With HSE, we obtain for Se substituting for Te in CuSbTe in P213 (1 in 8) a near-Fermi-level density of states (DOS, window half-width ≈ 0.4 eV) of 0.438 states/eV per atom.